Simulation summary

Within HSE06, intermetallic V2Ir3Al(1 1 0) surface (space group P4/mmm) (d_slab = 5.9 Å) is found to have a calculated band gap E_g of 0.00 eV.

intermetallic Ni6Cu5Al(0 0 1) surface (space group Immm) (d_slab = 5.3 Å) was studied in HSE06, where its calculated band gap E_g equals 0.00 eV.

Within HSE06, chalcopyrite ZnGeSb2 (space group I-42d) is found to have a calculated band gap E_g of 0.49 eV.

intermetallic YRhPdZn(1 1 0) surface (space group F-43m) (d_slab = 11.4 Å) was studied in r2SCAN+D3(BJ)-ATM, where its calculated band gap E_g equals 0.00 eV.